Simulation summary

formula & case & theory & remark & harmonic frequency [cm⁻¹] \\
\hline
a-SiO₂ with 4.1 surface OH sites per nm² & band of the Si-O stretch of OH bonded to Si (the lower in wavenumber of 2 such; one mode per cell) at the reacting site before the step O-SiHCl2* + H2O → O-SiHCl(OH)* + HCl (earlier: SiHCl3 binds at O-H and loses Cl as HCl), cell area 1.5 nm² & rev-vdW-DF2 & such values missed their lab check in r2SCAN+rVV10; one small patch, and a learned potential made the glass & 910 \\